Simulation summary

According to PET-MAD-S 1.6 (machine-learned potential), AuCuIn4 (space group P4/mmm) (+1% biaxial strain in the (110) plane, other dimensions held) has a lowest ω_opt(Γ) (< 0 if imaginary) of 54.48 cm^-1.
At the rVV10 level, HfTe2 (space group P63mc, no. 186) (at 1.5 GPa) shows a lowest ω_opt(Γ) (< 0 if imaginary) of 20.98 cm^-1.
At the SevenNet-0 (machine-learned potential) level, PbRuTeO6 (space group P312, no. 149) shows a lowest ω_opt(Γ) (< 0 if imaginary) of 68.41 cm^-1.
At the HSE level, Li2Pd3Zn (space group P4/mmm, no. 123) shows a lowest ω_opt(Γ) (< 0 if imaginary) of 78.56 cm^-1.
At the LDA level, hexagonal Y2O3 (space group P-3m1, no. 164) shows a lowest ω_opt(Γ) (< 0 if imaginary) of 147.3 cm^-1.
According to r²SCAN, Y2In (space group P63/mmc, no. 194) (+2.4% uniaxial strain along [1-100]) has a lowest ω_opt(Γ) (< 0 if imaginary) of 68.55 cm^-1.
According to r²SCAN, Pt6CdAg3 (space group Pm) (+2.25% biaxial strain in the (010) plane) has a lowest ω_opt(Γ) (< 0 if imaginary) of 29.57 cm^-1.
According to MACE-MPA-0 (machine-learned potential), CuPO2 (space group I-42d, no. 122) has a lowest ω_opt(Γ) (< 0 if imaginary) of -605.8 cm^-1.
At the vdW-DF3-opt2 level, CaHOF (space group R3m, no. 160) (+0.8% biaxial strain in the (0001) plane) shows a lowest ω_opt(Γ) (< 0 if imaginary) of 232.7 cm^-1.
At the PET-MAD-S 1.6 (machine-learned potential) level, Ta2MoIr (space group Fm-3m, no. 225) (on the lattice of Ta2NbIr) shows a lowest ω_opt(Γ) (< 0 if imaginary) of 111.3 cm^-1.
According to GGA-PBEsol, Li3TaO4 (space group I-42m) (on the lattice of Li3VO4) has a lowest ω_opt(Γ) (< 0 if imaginary) of 243.4 cm^-1, a mean electronic dielectric constant ε_∞ of 3.249, a zero-frequency electronic refractive index (directional average) of 1.802 and a birefringence Δn (n_e − n_o) of -0.014.
According to GGA-PBEsol, ordered Mg0.5Zn0.5S0.75Te0.25 (space group Amm2, no. 38) (at 3 GPa) has a lowest ω_opt(Γ) (< 0 if imaginary) of 38.44 cm^-1.
At the HISS level, Sr3TaVO8 (space group R3m, no. 160) shows a lowest ω_opt(Γ) (< 0 if imaginary) of -137.0 cm^-1.
At the PET-OMat-S (machine-learned potential) level, Ta4CoSi (space group I422) (-0.8% uniaxial strain along [110]) shows a lowest ω_opt(Γ) (< 0 if imaginary) of 73.85 cm^-1.
At the GGA-PBEsol level, W (space group Pm-3n) (-1.2% biaxial strain in the (110) plane) shows a lowest ω_opt(Γ) (< 0 if imaginary) of 100.7 cm^-1.
At the r²SCAN level, GeSi5 (space group I-4m2, no. 119) shows a lowest ω_opt(Γ) (< 0 if imaginary) of 117.8 cm^-1, a lattice thermal conductivity (κ_xx + κ_yy + κ_zz)/3 at room temperature of 68.75 W/m-K, a κ_lat ⊥ c at room temperature of 74.43 W/m-K and an orientation-averaged phonon thermal conductivity at room temperature for isotopically pure material of 76.78 W/m-K.